Simulation summary

| Formula | Case | Theory | Remark | Segregation energy from a substitutional site in bulk RuAl (negative if bound) [eV] |
|---|---|---|---|---|
| Sn_Ru at the Σ3 (112)[1-10] STGB in CsCl-type RuAl | substituted for the most compressed Ru atom, one solute atom per 0.87 nm² of grain boundary | r²SCAN | not checked against measurements; the host has moments that may be an artifact | 0.43 |